First-principles data

Formula; Space group; System; Functional; Remark; Isotropic hyperfine parameter a(⁶⁹Ga) [MHz]; Dipolar hyperfine coupling T(⁶⁹Ga) (A∥ = A_iso + 2T) [MHz]
monoclinic Ga2O3; -; complex formed by titanium at the gallium position and lithium at the gallium position, charge +1, spin 1, on the Ga site with 4 O at a mean 1.84 Å and the Ga site with 6 O at a mean 2.00 Å, about C1 symmetry, nucleus: Ga with 4 O at 1.82 to 1.89 Å, 4.73 Å from the atom with the most spin; HSE06 hybrid DFT; the isotropic part lacks core polarization; -39.1; 0.73
wurtzite GaN; P63mc; Mn on Ga's site next to Sc on Ga's site, charge -1, spin 5/2, about Cs symmetry, nucleus: Ga with 4 N at 1.90 to 1.97 Å, 3.18 Å from the atom with the most spin, mean of 2 alike; r2SCAN on HSE06 geometries; "the isotropic part lacks core polarization; in a test radical the isotropic part was over 25% off the all-electron value"; 9.31; 0.60
GaP; -; lithium at the gallium position, charge -1, spin 1/2, about C3v symmetry, nucleus: Ga with 4 P at 2.34 to 2.38 Å, 2.34 Å from the atom with the most spin, mean of 3 alike; r2SCAN on HSE06 geometries; "the isotropic part lacks core polarization; in a test radical the isotropic part was over 25% off the all-electron value"; -39.9; 2.07
GaAs; -; complex formed by tellurium at the arsenic position and a gallium-on-arsenic antisite defect, charge 0, spin 1/2, about Cs symmetry, nucleus: Ga with 4 As at 2.46 Å, 6.18 Å from the atom with the most spin; PBEsol on HSE06 geometries; the isotropic part lacks core polarization; 40.5; 6.78